Computed values

Mo/o-Hf0.5Zr0.5O2/Mo stack in short circuit ((001)-oriented Pca2_1 film, (110)-oriented metal), 8 cation planes thick, ordered alloy, bcc Mo strained to fit the film, abrupt single-domain model, polarization counted from cubic fluorite, with Ta in place of all the outermost cations and 1/2 O added for each outermost cation at its top interface, polarized away from the top interface / RPBE on r²SCAN+rVV10 geometries (remark: not checked against measurements) / top-interface CBO shift from the stoichiometric-interface value 0.35 eV
amorphous InGaZnO_x (In/Ga/Zn molar ratio 1/3/2), Zn atom (bonded to 4 O; 3.32 Å from the defect) at an O vacancy (charge 0; the missing O was bonded to 1 In and 2 Ga; nearest metals Ga at 1.5 Å, Ga at 1.6 Å, In at 2.7 Å, Zn at 3.3 Å and In at 3.5 Å) / r2SCAN meta-GGA (remark: not checked against measurements; a learned potential made the glass; with the core hole its sign may differ) / Zn 1s XPS binding energy shift (initial-state approximation) referenced to the mean of all Zn sites in the defect-free film 0.51 eV / initial-state contribution to the Zn 1s binding energy shift, referenced to the same atom with no defect present 0.00 eV
bare RuAl(110), O atom (in OS; bonded to S, and to Al and Ru of the surface) of reacted SOCl2 (split into OS (on Al and Ru) and 2 × Cl (on Al and Ru)), coverage 1.00 per nm² / PBEsol ΔSCF on r²SCAN+rVV10 geometries (remark: its lab check passed, but had no case like this; other products may be lower) / O 1s XPS peak position on a Fermi-referenced binding-energy scale calibrated with one measured line 530.39 eV
step in which adsorbed Mo(CO)6 and adsorbed O react to give adsorbed Mo(CO)5 and adsorbed CO2 on Mo(110) / rev-vdW-DF2 (remark: this method puts whole depositions too far uphill) / reaction energy at infinite separation of the adsorbed species 0.27 eV
EtCpH adsorbed on Al/Ir-terminated IrAl(110), EtCpH: 1-ethylcyclopentadiene / r²SCAN+rVV10//rev-vdW-DF2 (remark: the same calculation in rev-vdW-DF2 missed its lab check on binding energies) / harmonic ΔG_ads at 200 °C, 10 Pa -0.96 eV / harmonic ΔG_ads at 300 °C, 10 Pa -0.66 eV / harmonic ΔG_ads at 400 °C, 10 Pa -0.36 eV
breaking of the silicon-silicon bond in SiH2(OH)-Si(SiH3)3 (a molecular model of silicon) by the OH⁻ ion in water, 3 additional explicit H₂O, etchant at 1 mol L⁻¹, associative reaction path / r²SCAN-D4/SMD//B3LYP-D4 (remark: this method missed its lab check) / Gibbs free energy of the reactant complex relative to the separated reactants at 25 °C -23.9 kJ/mol / first transition-state free energy referenced to the reactants at infinite separation (silicon–oxygen bond formation, 25 °C) 33.3 kJ/mol / free energy of intermediate 1 (adduct) at 25 °C with respect to the separated reactants -0.6 kJ/mol / Gibbs free energy of the second intermediate (bond cleaved, new group on the central atom) relative to the separated reactants at 25 °C -44.6 kJ/mol / G(TS3, H transfer) − G(isolated reactants) at 25 °C -35.4 kJ/mol / ΔGPC relative to isolated reactants (T = 25 °C) -88.9 kJ/mol
β-Si3N4(0001) with 6.0 NH2 and 6.0 NH per nm², band of the rock of CH3 bonded to C (mixed with the rock of CH2 bonded to C and N; the 3rd highest in wavenumber of 3 such; 2 modes per cell) at the reacting site after the step N-H* + Hf(NEtMe)4 → N-Hf(NEtMe)3* + HNEtMe, 1.5 nm² cell / DFT (PBEsol) (remark: such values missed their lab check in r2SCAN+rVV10; the product may have lower forms) / mean harmonic wavenumber weighted by IR intensity 758 cm^-1
F2 adsorbed on bare Co(0001), coverage 1.19 per nm², reacted: split into 2 × F (on Co), 1 F-F bond opened / RPBE (remark: the same calculation in r2SCAN+rVV10 missed its lab check) / reactive adsorption energy relative to the gas-phase molecule (negative = exothermic) -5.87 eV